Calculated properties

P at the Σ5 (210)[001] symmetric tilt grain boundary in fcc Rh, solute in interstitial positions, 1.24 per nm² of boundary area by DFT-r2SCAN -> minimum P-Rh distance 2.23 Å, Bader charge of the P solute 0.11 e, normal expansion relative to the clean grain boundary 0.10 Å